Computed values

Cr3Si-type Mo$_3$Sn (210) surface by r2SCAN -> surface formation energy 2.35 J/m^2
Ba$_4$Nd$_2$Cu$_5$TaO$_{14}$ (Pmm2, No. 25) by r2SCAN -> density 6.98 g/cm³, energy above the convex hull of competing phases 42 meV/atom, N(E$_F$) 0.12 per eV per atom
BaCu$_{11}$ (I4$_1$/amd, No. 141) by r2SCAN -> formation energy from the elements 0.04 eV/atom
Si2ON2 (Cmc21), (110) surface by r2SCAN -> surface formation energy 2.03 J/m^2